With PET-OMAD-S+D3(BJ) (machine-learned potential), we obtain for SrPbMgH6 [P3m1, no. 156] (+3.6% [0001]/[1-100] shear strain) a strain energy of 1.477 meV/atom and a shearing stress of 1.243 GPa.
With PET-MAD-S 1.6 (machine-learned potential), we obtain for ferroelectric orthorhombic ZrO2 (under biaxial strain of -1.5% in the (010) plane) a strain energy of 6.145 meV/atom and a half-trace of the in-plane stress tensor (compression negative) of -5.894 GPa.
With CHGNet 0.3.0 (machine-learned potential), we obtain for Cs2ReF6 [P-3m1, no. 164] (under biaxial strain of -1.5% in the (0001) plane) a strain energy of 0.906 meV/atom and a half-trace of the in-plane stress tensor (compression negative) of -0.501 GPa.
With PET-OMat-S (machine-learned potential), we obtain for MoRu12 [Im-3, no. 204] (under biaxial strain of +1.5% in the (001) plane) a strain energy of 9.188 meV/atom and a half-trace of the in-plane stress tensor (compression negative) of 6.502 GPa.
With PET-OMat-S (machine-learned potential), we obtain for SrCaPd2Al4Si2 [C2] (+1.2% biaxial strain in the (100) plane) a strain energy of 2.458 meV/atom and a half-trace of the in-plane stress tensor (compression negative) of 1.702 GPa.
Calculations on Ga3Al2AsNP3 [C2221] (+1% biaxial strain in the (001) plane) with PBEsol yield a strain energy of 1.586 meV/atom and a half-trace of the in-plane stress tensor (compression negative) of 1.386 GPa.
Calculations on SiC2N4 [Pn-3m, no. 224] (under biaxial strain of +3% in the (001) plane) with CHGNet 0.3.0 (machine-learned potential) yield a strain energy of -1.818 meV/atom and a half-trace of the in-plane stress tensor (compression negative) of -0.435 GPa.
With WC, we obtain for antiperovskite Ca3SnO (+1.5% strain along [111], no Poisson relaxation) a strain energy of 2.045 meV/atom and a uniaxial stress (+ tensile, − compressive) of 1.970 GPa.
Calculations on MgCdSSe [R3m, no. 160] (+1.5% strain along [0001], no Poisson relaxation) with r²SCAN yield a strain energy of 1.622 meV/atom and a uniaxial stress (+ tensile, − compressive) of 1.336 GPa.
Calculations on Ag15P4S16Cl3 [I-43d, no. 220] (+3% biaxial strain in (110), no Poisson relaxation) with r2SCAN+D3(BJ) yield a strain energy of 13.69 meV/atom and a half-trace of the in-plane stress tensor (compression negative) of 3.227 GPa.
With PBEsol, we obtain for Cs3MoO3H3 [R3, no. 146] (ε_[1-100] = -1%, uniaxial) a strain energy of 0.235 meV/atom and a uniaxial stress (+ tensile, − compressive) of -0.309 GPa.
With PBEsol, we obtain for Pt3Pd2In [Fddd, no. 70] (under biaxial strain of -3% in the (001) plane) (remark: doubtful) a strain energy of 25.30 meV/atom.
With r²SCAN, we obtain for Ag5Au2 [I4/mmm] (+2% biaxial strain in the (100) plane) a strain energy of 8.179 meV/atom and a half-trace of the in-plane stress tensor (compression negative) of 3.706 GPa.
With PET-OMAD-S (machine-learned potential), we obtain for In3AlP2Sb2 [P3m1, no. 156] (+1% biaxial strain in (10-10), no Poisson relaxation) a strain energy of 2.152 meV/atom and a half-trace of the in-plane stress tensor (compression negative) of 1.202 GPa.
Calculations on MoO3 [Cmcm] (+1% uniaxial strain along [100]) with rev-vdW-DF2 yield a strain energy of 1.655 meV/atom and a uniaxial stress (+ tensile, − compressive) of 4.489 GPa.
Calculations on Cd5Zn2Se7 [R3m, no. 160] (+1.5% biaxial strain in (0001), no Poisson relaxation) with SevenNet-0 (machine-learned potential) yield a strain energy of 4.012 meV/atom and a half-trace of the in-plane stress tensor (compression negative) of 1.481 GPa.